compound	symmetry	case	method	remark	result	observed
Y$_{3}$Au$_{2}$In	P4/mmm	+2% biaxial (100) strain at constant perpendicular cell length	r2SCAN	-	lowest optical phonon frequency at Γ (imaginary shown as negative) 37.72 1/cm	-
Lu$_{3}$AsS$_{2}$	P-3m1	-	PBEsol	-	average volume per atom 20 Å³ per atom	-
RbNaZn2P2	P-3m1	-	GAM	-	theoretical smallest valence-to-conduction band gap at the same k-point 0.964 eV	-
ZnCd$_{4}$S$_{3}$Te$_{2}$	P1	-	PBEsol	-	theoretical band gap 0.8 eV	-
Ti$_{5}$WZn$_{2}$	I4/mmm	-	LDA (VWN)	-	mean density of states in a window of roughly ±0.2 eV centred on E$_{F}$ 1.400 states/eV per atom	-
Ca$_{2}$Zn	I4/mcm	-	HSE06	doubtful: the k-mesh, or the interpolation on it, may be too coarse	highest zone-center phonon frequency of the computed cell 168.9 1/cm	-
Al2SbBi	I-42d	-	LDA	without LO-TO splitting	highest-frequency Γ mode without LO–TO splitting 337 1/cm	-
Sr2LaTaO6	C2/m	on the lattice of Ba2LaTaO6	HSE06	-	theoretical smallest valence-to-conduction band gap at the same k-point 5.254 eV	-
LaCd$_{3}$Al$_{2}$	P6/mmm	-	PBEsol	-	resistivity–mean free path product in the basal plane 14.09 10⁻¹⁶ Ω m²; bulk resistivity × MFP, c direction 14.13 10⁻¹⁶ Ω m²; ν$_{H}$ 0.288; polycrystalline P-wave velocity 4.066 km/s; transverse elastic wave velocity in the polycrystal 2.220 km/s; θ$_{D}$ from elastic constants 263.0 K	-
SrMgAg2In2	C2/m	-	PBEsol	-	mean density of states in a window of roughly ±0.4 eV centred on E$_{F}$ 0.419 states/eV per atom	-
rock salt CdS	-	-1% uniaxial strain parallel to [111]	PBE0	-	theoretical smallest valence-to-conduction band gap at the same k-point 3.163 eV	unstrained CdS (greenockite, P63mc): band gap 2.4 eV
LiLuSTe	P3m1	-	r2SCAN	doubtful	average electron effective mass 0.74 m₀	-
Cu$_{6}$SnWSe$_{4}$S$_{4}$	Imm2	-	PBEsol	-	average volume per atom 21 Å³ per atom	-
2H-SiC	-	-0.5% uniaxial strain parallel to [11-20]	PBEsol+D3	-	theoretical smallest valence-to-conduction band gap at the same k-point 3.865 eV	unstrained SiC (3C, F-43m): smallest direct gap 6.0 eV (298 K)
rhombohedral KNbO$_{3}$	R3m	(11-20) biaxial strain, ε = -1%	r²SCAN+D3(BJ)	-	strain energy E$_{s}$ 2.178 meV/atom; average in-plane normal stress (+ tensile, − compressive) -2.720 GPa	-
BaSrBiBr	R-3m	-	r2SCAN	-	average volume per atom 42 Å³ per atom	-
CsTlCuAgBr$_{3}$Cl	P1	-	PBEsol	-	orientationally averaged electronic relative permittivity ε$_{r}$,∞ 3.917; long-wavelength refractive index n$_{∞}$ averaged over polarisation directions 1.979	-
TaNb$_{3}$As$_{2}$P$_{2}$	Cm	(001) biaxial strain, ε = -2.4%	MACE-MPA-0 (machine-learned potential)	-	lowest optical phonon frequency at Γ (imaginary shown as negative) 111.6 1/cm	-
BaPb$_{2}$F$_{6}$	Immm	-	AM05	-	average electron effective mass 0.82 m₀	-
Mg$_{4}$Al$_{3}$GaAs$_{4}$O$_{4}$	P1	-	PBEsol	-	theoretical smallest valence-to-conduction band gap at the same k-point 1.185 eV	-
MgLa$_{2}$Y	I-4m2	-	PET-MAD-S 1.6 (machine-learned potential)	-	formation enthalpy 0.0 eV atom⁻¹	-
La$_{2}$PdGa	P4/mmm	-	HSE06	doubtful: it includes the strain energy of another functional's geometry	formation enthalpy -0.7 eV atom⁻¹	-
PdZn$_{2}$	Fm-3m	using the PdAl$_{2}$ cell parameters	PBEsol	without LO-TO splitting	highest-frequency Γ mode without LO–TO splitting 184 1/cm	-
TaPt	Cmcm	(010) biaxial strain, ε = +3%	EAM (force field)	without LO-TO splitting	highest-frequency Γ mode without LO–TO splitting 146 1/cm	-
AlInGa2P3As	Cm	-	LAK	-	average volume per atom 23 Å³ per atom	-
Ta$_{3}$Ru	Pm-3n	-	HSE06	doubtful: it includes the strain energy of another functional's geometry	formation enthalpy -0.4 eV atom⁻¹	-
W$_{5}$Mo	P4/mmm	using the Nb$_{5}$Mo cell parameters	r2SCAN	-	bulk resistivity × MFP, c direction 10.17 10⁻¹⁶ Ω m²	-
Mo$_{3}$S$_{5}$Se	P3m1	-	GFN1-xTB (tight binding)	doubtful: it relaxed to a cell whose proportions differ from the given one's by over 8%; without LO-TO splitting	highest-frequency Γ mode without LO–TO splitting 400 1/cm	-
Sc$_{2}$AlN$_{3}$	Immm	at 10 GPa	HSE06	-	theoretical smallest valence-to-conduction band gap at the same k-point 2.799 eV	-
PdAu$_{2}$Sn$_{4}$	R-3m	+2% uniaxial strain parallel to [0001]	r2SCAN	without LO-TO splitting	highest-frequency Γ mode without LO–TO splitting 161 1/cm	-
TaW$_{4}$	R-3m	-	r2SCAN	-	mean density of states in a window of roughly ±0.2 eV centred on E$_{F}$ 0.360 states/eV per atom	-
La$_{3}$Ti$_{3}$Al$_{2}$C$_{2}$	Fmmm	-	r2SCAN	-	average volume per atom 21 Å³ per atom	-